Calculated properties

- AP-stacked bilayer MgI2 along the sliding path from AbC AcB to AbC BaC, site letters run upward through the stack, cations lowercase and anions uppercase: r2SCAN+rVV10 a (constrained to the monolayer lattice constant aML) 4.153 Å
- W(001)/o-Hf0.5Zr0.5O2/W(001) heterostructure with excess O at an areal density of 6.0 nm⁻², Al on W's site (0.6 Å outside the electrode's outer plane that the polarization points towards; nearest its centre are Al at 0.0 Å, O at 1.8 Å and O at 1.8 Å) in a stack: PBEsol on r2SCAN geometries (remark: atoms' shifts narrowly missed their lab check; one small model of the interface; the stack has a lower, rebuilt form) defect-induced Zr 3d core-level binding-energy shift without final-state effects, for an individual atom 3.6 Å from the defect centre 0.04 eV, defect-induced W 4f core-level binding-energy shift without final-state effects, for an individual atom 3.6 Å from the defect centre 0.14 eV, defect-induced Zr 3d core-level binding-energy shift without final-state effects, for an individual atom 3.7 Å from the defect centre 0.19 eV, defect-induced W 4f core-level binding-energy shift without final-state effects, for an individual atom 3.7 Å from the defect centre 0.06 eV
- wurtzite GaN, substitutional Li impurity at the Ga site paired with a substitutional Sn impurity at the Ga site, 0 charge state, S = 1/2, symmetry close to C1: PBEsol on HSE06 geometries total spin-up minus spin-down population of the Ga atoms 0.00 electrons, total spin-up minus spin-down population of the Li atoms 0.02 electrons, total spin-up minus spin-down population of the N atoms 0.98 electrons, total spin-up minus spin-down population of the Sn atoms 0.00 electrons
- a-Si2N2O slab carrying 1.7 NH2, 3.4 OH and 3.4 NH per nm² of surface, etch step (*O)SiF3 + HF(g) → *OH + SiF4(g) (HF breaking the last Si-O back bond, with a neighbouring group of the surface as the proton's relay; once the site has reacted with 2 HF; the site also has a dative bond to *NH2), Si with initial-state bonds to F at 1.64, 1.64 and 1.67 Å, to N at 1.74 Å and to O at 1.77 Å, 1.77 Å bond cleaving, in a 1.18 nm² cell: RPBE//r2SCAN+rVV10 (remark: not checked against measurements; a better way to the gas may need less; its edge-sharing tetrahedra may be unusually reactive; one patch of a glass that a learned potential made; one site of one small amorphous model; other bonds change too; the reference surface relaxed to a lower form; the surface is metastable, as it has a lower form) desorption energy of the gas-phase product -0.34 eV
- N diffusion along the Σ13 (510)[001] symmetric tilt grain boundary in bcc Mo: RPBE (remark: the same calculation in r2SCAN missed its lab check) energy difference between substitutional N and the most stable state of N there 1.04 eV, excess energy of N on an interstitial site over the most favorable N configuration there 0.00 eV
- one additional N atom incorporated in an amorphous Ti37Al27C36 matrix, mean across supercells, equilibrium occupancy θ = 0.5 at the most stable site, ideal N2 gas: RPBE on rescaled r2SCAN geometries (remark: not checked against measurements; the glass itself settled at a site, which makes this unsure; a cell of the glass isn't fully settled; a most stable site has a host atom moved to another place, and a lower one may have been missed; a learned potential made the glass) decadic logarithm of the 25 °C gas pressure in bars -48.6, decadic logarithm of the 100 °C gas pressure in bars -37.0, decadic logarithm of the 400 °C gas pressure in bars -16.6
- the gas-phase ligand exchange NiHCl + BH3 → NiH2 + BH2Cl: ωB97X-D3(BJ) (remark: a ground state's spin is unsure) r(Ni–H) for the bond formed in the first product 1.54 Å, Mayer bond index for the Ni-H bond formed in the first product 0.93, net atomic charge of Ni in the first product by Hirshfeld partitioning 0.29 e
- the gas-phase protolysis RhCp(CO)2 + PH3 → Rh(PH2)(CO)2 + CpH: ωB97X-D3(BJ) bond length r(Rh–C) (reactant 1, reacting bond) 2.23 Å, Mayer bond index for the Rh-C bond that reacts in the first reactant 1.68, Hirshfeld partial charge on the Rh atom of the first reactant 0.21 e, H–P interatomic distance for the bond undergoing reaction in the second reactant 1.42 Å, Mayer bond order of the second reactant's reacting hydrogen–phosphorus bond 0.98
- hydroxylated monoclinic HfO2(001) surface (7.6 bridging OH/nm²), Hf atom (bonded to 3 N and 2 C, and to 2 O of the surface) of intact adsorbed HfCp(NMe2)3, surface concentration Γ = 0.95 nm⁻²: r2SCAN+rVV10 (remark: partly dissociated, with a bond stretched by over 18%; at best metastable, as a reacted form is lower) z − z(top heavy atom of the adsorbate-free surface) 1.8 Å
- aqueous MoO2(OH)-OMoO2OH + H3PO4 reaction (Mo–O cleavage, MoO3 cluster model), 2 added explicit waters, c(etchant) = 1 mol/L, via initial addition of the new group to the metal: ωB97M-V/SMD//B3LYP-D4 (remark: this method missed its lab check; a lower path may exist; the metal has fewer neighbors than in many solids, so may react far more easily than its film; the metal may hold too few waters; ωB97M-V's barriers on metals are below measured ones; forms with a further bridge, which can be much lower, were left out) gas-phase electronic term ΔE‡_gas of the Gibbs energy of activation at 25 °C 48.4 kJ mol⁻¹, continuum solvation term of the activation Gibbs energy ΔG‡ at 25 °C 3.9 kJ mol⁻¹, ZPE contribution to ΔG‡ at 25 °C -11.5 kJ mol⁻¹, thermal correction to ΔH‡ at 25 °C (ZPE not included) 2.7 kJ mol⁻¹, entropic barrier −TΔS‡ at 25 °C -8.9 kJ mol⁻¹
- a-In-Ga-O (cation ratio In:Ga = 3:1), In atom (bonded to 6 O at 2.13 to 2.33 Å), pristine structure from quench run 7: r2SCAN meta-GGA (remark: such values missed their lab check, which had only other elements; a learned potential made the glass; the sign means little, as η is near 1) ¹¹⁵In quadrupolar coupling constant C_Q 206 MHz, electric field gradient asymmetry parameter 0.91
- amorphous 4:1:1 indium-gallium-zinc oxide, O atom (bonded to 3 In and 1 Zn at 2.08 to 2.34 Å), pristine structure from quench run 5: r2SCAN meta-GGA (remark: such values missed their lab check; a learned potential made the glass) C_Q(¹⁷O) -2.79 MHz, electric field gradient asymmetry parameter 0.84
- α-cristobalite SiO2(101) surface with 2.4 OSi(CH3)3 and 2.4 OH groups per nm², C atom (in a molecule with no bond to the surface; bonded to 2 O and C) of intact adsorbed CF3COOH, surface concentration Γ = 0.61 nm⁻²: PBEsol ΔSCF on r2SCAN+rVV10 geometries (remark: its lab check passed, but had no case like this; one of several forms of this termination; at best metastable, as a reacted form is lower; less sure, as electrons probably drifted into a level that the hole pulls down) BE(C 1s) relative to E_vac of the surface prior to adsorption (single-line experimental calibration) 294.74 eV
- amorphous In-Zn oxide (In:Zn = 1:5), H atom (of a hydroxyl; nearest O at 1.001 and 1.69 Å; its O has Zn at 2.03 Å (which has 4 O), Zn at 2.04 Å (4 O), In at 2.42 Å (6 O)) at interstitial H (charge -1; as a hydroxyl; nearest metals Zn at 2.4 Å, Zn at 2.4 Å, In at 2.6 Å, Zn at 2.7 Å and In at 2.9 Å): r2SCAN meta-GGA (remark: such values missed their lab check, which had only other elements; a learned potential made the glass; it may ionize in a larger cell; metals trap two of the electrons, and in HSE06 such forms are almost never as stable as charge +1) ²H NMR quadrupolar coupling parameter C_Q 0.190 MHz, electric field gradient asymmetry parameter 0.03
- Au-Sn compound AuSn (P6_3/mmc, hexagonal), (10-10) cleavage, NiAs-type structure, cut between atomic planes 1.26 Å apart, with Sn outermost on both sides, reconstructed in a cell of 4.36 × 11.21 Å: r2SCAN meta-GGA (remark: not checked against measurements) relaxed W_sep (two-surface total, lowest-energy r2SCAN geometry found) 1.218 J m-2
- surface reaction Al(C2H5)2(ads) + RuCl2(CO)3(ads) → Al(C2H5)2Cl(ads) + RuCl(CO)3(ads) on Al/Ru-terminated RuAl(110): harmonic transition-state theory on optB88-vdW//rev-vdW-DF2 (remark: the same calculation in rev-vdW-DF2 missed its lab check on barriers; a much lower path may exist; only an estimate, as no saddle converged) log10 of the forward reaction rate per site in s⁻¹ at unit coverages and 200 °C 0.7, log10 of the forward reaction rate per site in s⁻¹ at unit coverages and 300 °C 2.8, log10 of the forward reaction rate per site in s⁻¹ at unit coverages and 400 °C 4.2, base-10 logarithm of the per-site reverse rate constant in s⁻¹ at 300 °C and unit coverages -3.3
- amorphous 1:4:1 indium-gallium-zinc oxide, Ga atom (with a share of the trapped electrons; neighbours O at 1.96, 2.04, 2.07 and 2.17 Å; nearest metal Ga at 2.87 Å; 1.81 Å from the defect) at an O vacancy holding one H (charge -1; as H on metal; the missing O was bonded to 1 In and 2 Ga; nearest metals In at 1.8 Å, Ga at 1.8 Å, Ga at 2.4 Å, Ga at 3.2 Å and Ga at 3.3 Å): HSE06 ΔSCF on r2SCAN geometries (remark: not checked against measurements; a learned potential made the glass; metals trap two of the electrons, and in HSE06 such forms are almost never as stable as charge +1; without the cell's charged background, about 0.2 eV higher per unit of positive charge) Ga 2p chemical shift in binding energy, referenced to the average of all Ga sites in the defect-free film -0.46 eV
- a-In-Zn-O (cation ratio In:Zn = 5:1), In atom (bonded to 5 O; 3.53 Å from the defect) at interstitial H (charge -1; as H on metal; nearest metals In at 1.8 Å, In at 1.9 Å, Zn at 2.2 Å, Zn at 3.5 Å and In at 3.5 Å): r2SCAN meta-GGA (remark: not checked against measurements; a learned potential made the glass; usually not the lowest form at this charge; without the cell's charged background, about 0.2 eV higher per unit of positive charge; with the core hole its sign may differ) In 1s XPS binding energy shift (initial-state approximation) referenced to the mean of all In sites in the defect-free film 0.13 eV, initial-state In 1s core-level shift (CLS) from the same atom's binding energy in the pristine structure 0.02 eV
- gaseous ZrEt, name: ethylzirconium: binary-encounter-Bethe (BEB) theory on G0W0 levels//ωB97X-D3(BJ) (remark: not checked against measurements; a ground state's spin is unsure) total electron-impact ionization cross section at 8 eV 1.48 Å², total electron-impact ionization cross section at 10 eV 3.06 Å², total electron-impact ionization cross section at 12 eV 4.49 Å², total electron-impact ionization cross section at 15 eV 6.41 Å², total electron-impact ionization cross section at 20 eV 9.19 Å², total electron-impact ionization cross section at 30 eV 12.2 Å²
- amorphous In-Ga-Zn oxide (In:Ga:Zn = 1:1:2), H atom (of a hydroxyl; nearest O at 1.016 and 1.56 Å; its O has Zn at 2.08 Å (which has 5 O), In at 2.10 Å (5 O), Zn at 2.22 Å (4 O)) at interstitial H (charge -1; as a hydroxyl; nearest metals Zn at 2.2 Å, In at 2.4 Å, Zn at 2.4 Å, Zn at 2.7 Å and Zn at 3.0 Å): r2SCAN meta-GGA (remark: such values missed their lab check, which had only other elements; a learned potential made the glass; it may ionize in a larger cell; metals trap two of the electrons, and in HSE06 such forms are almost never as stable as charge +1) ²H NMR quadrupolar coupling parameter C_Q 0.160 MHz, electric field gradient asymmetry parameter 0.19
- H-terminated Ge(111) (one H per surface Ge atom), etch step (*Ge)SiF3 + HF(g) → *GeH + SiF4(g) (HF breaking the last Si-Ge back bond), 1.25 nm² slab model: transition-state theory on r2SCAN+rVV10 (remark: this method missed its lab check on barriers) decadic logarithm of the barrier-crossing frequency per vacant site in s⁻¹ from the gas at 1 Torr and 25 °C -15.2, decadic logarithm of the barrier-crossing frequency per vacant site in s⁻¹ from the gas at 1 Torr and 250 °C -7.7, decadic logarithm of the barrier-crossing frequency per vacant site in s⁻¹ from the gas at 1 Torr and 600 °C -3.5, log base 10 of the per-second reaction rate constant of the adsorbed species at 25 °C -9.7, log base 10 of the per-second reaction rate constant of the adsorbed species at 250 °C -0.6
- Ga atom dissolved interstitially in amorphous HfO2, charge state 0, ground-state site in each structural model, averaged over models: r2SCAN+rVV10 on r2SCAN geometries (remark: not checked against measurements; a learned potential made the glass; charge or spin leaves the guest in some cells; the glass settled further in some cells) solution energy referenced to bulk Ga 1.90 eV, formation energy with μ_Ga set to the energy of an isolated Ga atom -1.13 eV
- bixbyite In2O3 (Ia-3, cubic), substitutional Te impurity at the O site, charge +1, spin 1/2, about C1 symmetry, nucleus: O with 3 In at 2.18 to 2.22 Å and 1 Te at 2.25 Å, 2.25 Å from the atom with the most spin: r2SCAN on HSE06 geometries (remark: this charge is never the stable one) ¹⁷O quadrupole coupling constant -4.24 MHz, net spin within the atom's Voronoi cell 0.251 electrons
- gas-phase oxidative addition Rh(MeCp) + CH4 → RhH(MeCp)(CH3): ωB97X-D3(BJ) Hirshfeld partial charge on the Rh atom of the first reactant 0.23 e, C–H interatomic distance for the bond undergoing reaction in the second reactant 1.10 Å, Mayer bond order of the second reactant's reacting carbon–hydrogen bond 1.00, Hirshfeld atomic charge q(C) in the second reactant -0.17 e
- hexagonal La2O3 (P-3m1), interstitial H next to interstitial O, charge +1, at a 6-fold site of O, C1 symmetry: RPBE at r2SCAN's lattice d(H–O) at the defect 0.980 Å, H···O distance from the defect H atom to the nearest acceptor it points toward 2.039 Å, O–O bond length at the defect 1.472 Å
- gaseous PCl2(hmds), name: (bis(trimethylsilyl)amino)dichlorophosphine: binary-encounter-Bethe (BEB) theory on G0W0 levels//ωB97X-D3(BJ) (remark: not checked against measurements) ⟨σ_ion v⟩ for Maxwellian electrons at kT_e = 2 eV 8.6e-16 m³/s, ⟨σ_ion v⟩ for Maxwellian electrons at kT_e = 3 eV 7.5e-15 m³/s, ⟨σ_ion v⟩ for Maxwellian electrons at kT_e = 5 eV 5.1e-14 m³/s, ⟨σ_ion v⟩ for Maxwellian electrons at kT_e = 10 eV 2.7e-13 m³/s
- ZnTe (F-43m) with Cu on 6.25% of the Zn sites (1.1×10²¹ cm⁻³), periodic array of neutral dopants, at the undoped r2SCAN+rVV10 lattice, no spin-orbit coupling: TASK on r2SCAN geometries (remark: the same calculation in HSE06 missed its lab check; the mass is rough, as the band is strongly mixed) optical m* for p-type carriers 0.589 mₑ, plasma energy Ep without background dielectric screening 1.61 eV
- diamond cubic Si, As at a substitutional site paired with the Si self-interstitial, net spin moment: 1 μB for charge 0, 0 μB for charge -1: r2SCAN meta-GGA (remark: it has rearranged away from the named sites; one vibration describes it poorly; such values missed their lab check) Huang–Rhys S of the final charge state 0 after a vertical transition at the geometry of charge state -1 11, effective phonon energy at charge 0, 0/-1 configuration coordinate 10 meV, Huang–Rhys S of the final charge state -1 after a vertical transition at the geometry of charge state 0 11, effective phonon energy at charge -1, 0/-1 configuration coordinate 10 meV
- amorphous La2Si2O7, reaction La-O + NH3 → La-NH2 + H-O of one molecule with one La-O bond, at one 2.43 Å bond picked as typical, with the attacked La bonded to 8 O, and the leaving O to 1 Si and 2 La at angles of 108° and 157° to the bond: rev-vdW-DF2 on r2SCAN+rVV10 geometries (remark: not checked against measurements; a learned potential made the glass; other bonds change too; the search is unsure in glasses with a metal; includes a lasting rearrangement of the glass) E(pre-reaction complex) − E(empty glass) − E(free molecule) 0.97 eV
- the reaction Al(acac)Cl* → AlCl* + acac* on Al-terminated NiAl(100), acac: acetylacetonate: harmonic transition-state theory on r2SCAN+rVV10//rev-vdW-DF2 (remark: the same calculation in rev-vdW-DF2 missed its lab check on barriers; the saddle has no imaginary mode on a rigid slab) log₁₀ of the forward rate constant kf (s⁻¹) at 200 °C 0.7, log₁₀ of the forward rate constant kf (s⁻¹) at 300 °C 3.0, log₁₀ of the forward rate constant kf (s⁻¹) at 400 °C 4.6, base-10 logarithm of the per-site reverse rate constant in s⁻¹ at 300 °C and unit coverages 5.2
- one Br atom on suspended monolayer hexagonal BN with a single B vacancy, its 3 rim atoms substituted with O: rev-vdW-DF2 on r2SCAN+rVV10 geometries (remark: r2SCAN+rVV10 missed the one such barrier measured; bonds of the sheet break open; partly strain, at r2SCAN+rVV10's lattice constant) energy of the penetration transition state with respect to the isolated atom 4.18 eV, energy relative to ½ Br2 at the transition state for passing through 5.42 eV, ΔETS (permeation, pristine-sheet adatom reference) 4.77 eV
- 3C-SiC (F-43m), B on C's site next to B on C's site, 3C polytype, charge -1, spin 1/2, about C2v symmetry, nucleus: Si with 2 C at 1.88 Å and 2 B at 1.96 to 1.97 Å, 1.96 Å from the atom with the most spin: HSE06 hybrid DFT (remark: the isotropic part lacks core polarization) ²⁹Si Fermi contact term 28.1 MHz, ²⁹Si anisotropic hyperfine parameter b (with A∥ = a + 2b) -26.6 MHz